Simulation summary

[r2SCAN on HSE06 geometries] 4H-SiC, substitutional platinum on the silicon site, 4H polytype, charge +1, spin 1/2, on the hexagonal site of Si, about Cs symmetry, nucleus: C with 3 Si at 1.88 to 1.91 Å and 1 Pt at 2.01 Å, 2.01 Å from the atom with the most spin, mean of 2 alike: atomic spin population (Voronoi partitioning) = 0.073 electrons